1. Al2Ti (Cmmm), jump of one host Al atom into a neighboring Al vacancy, 2.71 Å jump with fractional vector 0.5, -0.15, 0, from the 4j Al site to an equivalent one, with the a axis shorter than b: GGA-PBEsol (remark: not checked against measurements) forward hop barrier 0.59 eV
2. wurtzite GaN alloyed with Mg and Si at 8.33% and 8.33% of the cation sites, respectively, cell relaxed to zero stress, single Ga₄₀Mg₄Si₄N₄₈ SQS, lowest-energy polarization inversion path found with no imposed uniformity, 48 f.u.: r²SCAN (remark: not checked against measurements) polarization switching barrier 101.0 meV per formula unit
3. a-SiO₂ with a surface OH coverage of 4.1 per nm², reaction [CO2]H* + RuO4 → [CO2]ORuO2(OH)* at a full inhibitor layer of HCOOH (bound by HCOOH + OH* → CHO2* + H2O; 4.1 per nm²), 1.45 nm² periodic slab model: rev-vdW-DF2//r2SCAN+rVV10 (remark: not checked against measurements; one patch of a glass that a learned potential made; the slab has a lower form) reaction energy from the separated reactants to the adsorbed products -1.86 eV
4. 4H-SiC (P6₃mc), Ge substitutional on Si neighboring a C vacancy (GeSi–VC), 4H polytype, charge +1, spin 1/2, on the hexagonal site of Si and the quasi-cubic site of C, about Cs symmetry, nucleus: C with 4 Si at 1.85 to 1.89 Å, 1.85 Å from the atom with the most spin, mean of 2 alike: r2SCAN on HSE06 geometries Voronoi spin population of the atom 0.030 electrons
5. gas-phase dissociative ionization e⁻ + AlMeF2 → AlF2⁺ + CH3 + 2 e⁻: PBE0-D3(BJ)//ωB97X-D3(BJ) (remark: not checked against measurements) E_th (thermochemical, 0 K) 12.29 eV
6. sapphire (Al₂O₃), V_Al-mediated Sc_Al diffusion, path: the lowest for long-range travel, charge -3: r²SCAN (remark: a rival form or path lies close; not checked against measurements) migration energy E_m at ΔV/V_0 = -1.5% (hydrostatic) 2.594 eV, migration energy E_m at ΔV/V_0 = +1.5% (hydrostatic) 2.361 eV, hopping barrier for (001) biaxial strain of -2% 2.640 eV, hopping barrier for (001) biaxial strain of +2% 2.263 eV, E_m under [100] uniaxial stress at -1% strain (most favourable orientation) 2.418 eV, E_m under [100] uniaxial stress at +1% strain (most favourable orientation) 2.360 eV
7. amorphous In-Zn oxide (In:Zn = 1:2), In atom (bonded to 5 O; 3.33 Å from the defect) at interstitial H (charge -1; as H on metal; nearest metals Zn at 1.7 Å, Zn at 1.7 Å, Zn at 1.8 Å, Zn at 2.8 Å and In at 3.2 Å): r²SCAN (remark: such values missed their lab check, which had only other elements; a learned potential made the glass; it may ionize in a larger cell; usually not the lowest form at this charge) ¹¹⁵In nuclear quadrupole coupling constant (C_Q) 199 MHz, asymmetry parameter η of the electric field gradient tensor 0.16
8. ZnGaInO₄ (P2/m), Al substitutional on Zn neighboring interstitial O (Al_Zn–Oᵢ), cation-ordered supercell, global-minimum configuration found per charge state: HSE (remark: not checked against measurements) lowest principal value of the elastic dipole tensor for q = -1, E_F = E_VBM (positive = expansive) -0.5 eV, median eigenvalue of P_ij for q = -1 and E_F = E_v (positive = lattice expansion) 11.3 eV, most positive principal value of the elastic dipole tensor for charge state -1, Fermi level pinned at the VBM (positive for an expansive defect) 13.3 eV
9. the gas-phase dissociative electron attachment e⁻ + ZrCl(OMe)3 → Zr(OMe)3 + Cl⁻: ωB97M-V//ωB97X-D3(BJ) (remark: not checked against measurements) E_th (thermochemical, 0 K) 1.61 eV
10. a-HfO₂ with a surface OH coverage of 6.7 per nm², reaction Hf(NMe2)4 → HfC8H24N4(H)* (in which the surface's O-H bond parts, with what it took from the surface in brackets; Hf(NMe2)4 = tetrakis(dimethylamido)hafnium) at a full inhibitor layer of trimethoxy(propyl)silane (bound by Si(nPr)(OMe)3 + H* → SiC5H13O2* + CH4O; 2.5 per nm²), less one molecule per cell,, 1.19 nm² supercell, gas pressure 10 Pa: transition-state theory on HSE06-D3(BJ)//r2SCAN+rVV10 (remark: not checked against measurements; one patch of a glass that a learned potential made; the product can fall back, so it assumes a further step that takes 1 s; with estimated vibrations) lg(r_net / s⁻¹) per site, competing pathways excluded, T = 150 °C -12.1, lg(r_net / s⁻¹) per site, competing pathways excluded, T = 250 °C -13.8, lg(r_net / s⁻¹) per site, competing pathways excluded, T = 350 °C -14.9
11. an isolated pair of neutral He and La atoms, lowest electronic state found, relative to the separate atoms: scalar-relativistic r2SCAN (remark: not checked against measurements) interaction potential at an internuclear distance of 0.35 Å 670.1 eV, interaction potential at an internuclear distance of 0.4 Å 485.8 eV, interaction potential at an internuclear distance of 0.45 Å 363.6 eV, interaction potential at an internuclear distance of 0.5 Å 277.9 eV
12. bare Ru(0001), HfCl4 adsorbed on a full inhibitor layer of iodoethane (bound by EtI → C2H4* + I* + ½ H2; 2.5 per nm²), less one molecule per cell,, 1.57 nm² cell, gas at 10 Pa: transition-state theory on r2SCAN+rVV10 (remark: not checked against measurements; with estimated vibrations) log10(θ) at adsorption-desorption equilibrium for the intact molecule, 250 °C, reactions ignored 0.0
13. InP (F-43m), B on In's site at the intrinsic stacking fault on (111), charge 0: r2SCAN (VASP) net atomic charge of B from Bader analysis, site nearest the fault plane 0.5 e, distance from B on the site closest to the fault plane to its nearest P neighbor 2.088 Å, off-site shift Δr(B) at the site closest to the fault 0.02 Å, Bader charge on B in the bulk-like region far from the fault 0.5 e, minimum B–P distance far from the fault plane 2.085 Å, off-center displacement of B far from the fault 0.00 Å
14. SiMe3Cl adsorbed on Si(100)-(2×1), with one OH and one H on each dimer, and every OH on the same side of the row, molecularly adsorbed at 0.85 per nm²: r2SCAN+rVV10 Bader net charge on the adsorbed molecule or its fragments 0.04 e, E_vac(after adsorption) − E_vac(before adsorption) -0.42 eV
15. near-interface Ge dangling bond backed by three Ge, GeO₂ on Ge(001), in the germanium, 1.4 Å away from interface 2: HSE (remark: one site in one model; this method failed its lab check on Si and SiC) vertical transition level relative to the Ge valence band maximum, q = 0 → -1 0.44 eV, E(q = -1, geometry of q = 0) − E(q = -1, relaxed geometry) 0.32 eV, configuration coordinate displacement ΔQ for the 0/-1 transition 4.3 amu^½ Å
16. conversion of the ring species cyclo[CCHCH(O)CHCHCH]* to cyclo[CCCH(O)CHCHCH]* with release of H* onto Mo(110): optB88-vdW//rev-vdW-DF2 (remark: not checked against measurements) Δ_rE for separately adsorbed species -0.05 eV
17. the reaction cyclo[CH(SiI3)CHCHCHCH]* → (Cp)* + SiI3* on Ru/Si-terminated CsCl-type RuSi(110): r2SCAN+rVV10//rev-vdW-DF2 (remark: not checked against measurements) Δ_rE for separately adsorbed species -1.56 eV
18. amorphous InGaZnO_x (In/Ga/Zn molar ratio 1/1/4), O atom (neighbours Ga at 1.82 Å (which has 4 O), Zn at 1.88 Å (4 O), In at 2.21 Å (6 O)), quenched, defect-free, sample ID 2, 1 eV broadening applied, energy calibrant: measured ZnO peak: LAK with a full core hole on r2SCAN geometries (remark: not checked against measurements; a learned potential made the glass) peak absorption cross section at the oxygen K edge (1st peak out of 2) 1.14 Mb, cross section at the 2nd of 2 maxima in the O K-edge NEXAFS 0.40 Mb
19. amorphous SiBCN network in which 8% of the atoms are hydrogen (simulation cell Si₂₈B₂₄N₅₄C₈H₁₀), one Ne atom: r2SCAN+rVV10 (remark: not checked against measurements; the glass is a bond-switching model) dissolution energy at the most favourable site (referenced to the free gas, negative for binding, 5-cell median) -0.18 eV, median of the minimum-energy-site solution energies of 5 cells (ZPVE included, free gas as reference, negative means bound) -0.17 eV
20. unmodified (1̄11) face of monoclinic-phase HfO₂, reaction Hf(OCH3)3* + CH3OH(g) → Hf(OCH3)4* + H* (on O) at a top Hf atom (originally bonded to 6 O), in-plane supercell area: 1.31 nm2: r2SCAN+rVV10 (remark: not checked against measurements; a state may be metastable) reaction energy for uptake of the ligand -0.93 eV
21. Al(Me-amd)(C2H5) adsorbed on Al-terminated θ-CuAl2(001), Me-amd: N,N'-dimethylacetamidinate: optB88-vdW//rev-vdW-DF2 (remark: the same calculation in rev-vdW-DF2 missed its lab check) formation energy (reference phases: Al(s), CH₄(g), NH₃(g), H₂(g)) 2.87 eV
22. Ta₃N₅ (Cmcm), Si substitutional on Ta (SiTa), occupying 8f with 6 N neighbours at an average 2.09 Å: r²SCAN closest silicon–nitrogen distance, charge state +3 1.77 Å, Si displacement from the ideal lattice site, charge state +3 0.62 Å, closest silicon–nitrogen distance, charge state -1 1.75 Å, Si displacement from the ideal lattice site, charge state -1 0.17 Å
23. amorphous InGaZnO_x (In/Ga/Zn molar ratio 1/1/2), Zn atom (neighbours O at 1.97, 1.98, 2.01 and 2.01 Å; nearest metal Zn at 2.87 Å; 5.08 Å from the defect) at an O vacancy (charge +1; the missing O was bonded to 2 Ga and 1 Zn; nearest metals Ga at 1.9 Å, Zn at 2.6 Å, Ga at 2.9 Å, Zn at 3.1 Å and Zn at 3.2 Å): HSE06 on r2SCAN geometries (remark: not checked against measurements; a learned potential made the glass; the isotropic part lacks core polarization; this form is never the stable one in HSE06) A_iso(⁶⁷Zn) 18.7 MHz, smallest-magnitude principal value of the ⁶⁷Zn hyperfine tensor 17.8 MHz, zinc-67 principal hyperfine parameter A of intermediate magnitude 18.0 MHz, principal ⁶⁷Zn HFCC (largest in magnitude) 20.3 MHz
24. hydrolytic cleavage of the germanium–silicon bond of the SiGe model compound GeH(OH)₂-SiH₃ by H2O in an aqueous medium, neat H₂O, direct path not via an adduct, 3 added explicit H₂O: ωB97M-V/SMD//B3LYP-D4 (remark: this method missed its lab check; the change with temperature is unreliable; ωB97M-V's barriers for Ge and SiGe are far above those from measured etch rates) activation free energy at 80 °C (largest rise from the reactants or any earlier minimum) 174.8 kJ/mol, log10 k (Eyring, per bond, k in s⁻¹, 80 °C, pure water) -13.0, activation free energy at 160 °C (largest rise from the reactants or any earlier minimum) 189.1 kJ/mol, log10 k (Eyring, per bond, k in s⁻¹, 160 °C, pure water) -9.8
25. gas-phase reaction Al(tBu)3 + HF → Al(tBu)2F + isobutane: r2SCAN-D4//PBE0-D3(BJ) reaction enthalpy at 298 K -229.6 kJ/mol
26. gas-phase reaction e + GaBr → Ga⁺ + Br + 2e: PBE0-D3(BJ)//ωB97X-D3(BJ) (remark: not checked against measurements) E_th (thermochemical, 0 K) 10.21 eV
27. gas-phase dissociation SnH3(NMe2) → SnH3 + NMe2: PBE0-D3(BJ)//ωB97X-D3(BJ) (remark: not checked against measurements) 0 K bond dissociation energy 2.40 eV
28. amorphous InGaZnO_x (In/Ga/Zn molar ratio 2/2/1), O atom (bonded to 1 In, 1 Ga and 1 Zn at 1.82 to 2.08 Å), non-defective cell, melt-quench realization 5: r²SCAN (remark: such values missed their lab check; a learned potential made the glass) C_Q (e²qQ/h) of ¹⁷O 4.95 MHz, asymmetry parameter η of the electric field gradient tensor 0.64
29. reaction H2* → 2 H* on Mo/N-terminated β-Mo2N(001): r2SCAN+rVV10//rev-vdW-DF2 (remark: the same calculation in rev-vdW-DF2 missed its lab check) reaction barrier measured from the adsorbed reactant 0.15 eV, E_TS relative to the gas-phase reactant -0.54 eV
30. penetration of atomic hydrogen into the silicon-terminated (011) surface of IrSi, axes b < a < c, the most weakly bound atom of an adsorbed layer of 10.2 H atoms/nm² (8 per cell), with the others left on the surface, from its most stable site up to 2.15 Å deep to that 2.15 to 4.3 Å deep: BEEF-vdW on rescaled rev-vdW-DF2 geometries (remark: not checked against measurements; a whole plane shifted sideways, so it may depend on the slab's size) overall energy barrier without zero-point correction 0.48 eV
31. the gas-phase dissociative ionization e⁻ + tBuSH → StBu⁺ (rearranged) + H + 2 e⁻, parent molecule: tert-butanethiol: PBE0-D3(BJ)//ωB97X-D3(BJ) (remark: not checked against measurements) E_th (thermochemical, 0 K) 9.90 eV
32. NbTe₄ (P4/mcc), r²SCAN geometry: HSE06 + Boltzmann transport with a constant mean free path (remark: not checked against measurements; without dispersion, so weakly bound layers or chains may lie too far apart) three-axis-averaged transverse orbital Δρ/ρ(0) at Bℓ = 100 T nm (ℓ the mean free path) 1.4 %, three-axis-averaged transverse orbital Δρ/ρ(0) at Bℓ = 1000 T nm (ℓ the mean free path) 31 %, longitudinal orbital MR ratio [ρ(B) − ρ(0)]/ρ(0) at Bℓ = 100 T nm, three-axis mean 0.75 %, longitudinal orbital MR ratio [ρ(B) − ρ(0)]/ρ(0) at Bℓ = 1000 T nm, three-axis mean 22 %